DFT results

aluminum (110) surface, bare before adsorption, with 6.7 × 10¹⁴ N atoms/cm² adsorbed, cell area 0.90 nm²
functional: r²SCAN+rVV10
remark: a rebuilt layer, which a real surface needn't reach; from a provisional projection
ICOHP_avg,before of retained Al–Al back bonds for surface Al that ends up bonded to 1 added N: -1.75 eV
back-bond strength as mean ICOHP after modification, intact Al–Al bonds of surface Al bonded to 1 added N: -1.64 eV

F/RuAl(110) with 12.0 F atoms nm⁻² adsorbed on the originally clean surface, cell area 1.00 nm²
functional: r²SCAN+rVV10
remark: a rebuilt layer, which a real surface needn't reach; from a provisional projection; r2SCAN+rVV10's magnetism here may be an artefact
average Ru-Al back-bond ICOHP before surface modification (bonds that stay intact, surface Ru that receives 1 added F): -1.85 eV
mean ICOHP of the intact Ru–Al back bonds after modification, for surface Ru bonded to 1 added F: -1.05 eV